Calculated properties

RbCsTe (space group P4/nmm) by SCAN → calculated minimum direct energy gap 2.003 eV
Al₅As₄Sb (space group I4̄m2, tetragonal) by hybrid DFT (HSE06) → calculated minimum direct energy gap 1.850 eV
Hf₂SnS₅Se (space group P3m1, trigonal) by r2SCAN+D3(BJ) → calculated minimum direct energy gap 1.721 eV
AgH₄MoNS₄ (space group I4̄, tetragonal) by B1WC → calculated minimum direct energy gap 2.557 eV
MgGa2GeN4 (space group Pmm2) by TASK → calculated minimum direct energy gap 2.074 eV
Be₂Br₃I (space group Cm, monoclinic), at the lattice parameters of Be₂Cl₃I by rVV10 → calculated minimum direct energy gap 4.257 eV
MgZn₄Se₅ (space group I4̄m2, tetragonal), -4.5% (001) biaxial strain by hybrid DFT (HSE06) → calculated minimum direct energy gap 2.619 eV
Hg₂InAlI₄ (space group P1, triclinic), under biaxial strain of +2.25% in the (001) plane, other dimensions fixed by N12-SX → calculated minimum direct energy gap 2.392 eV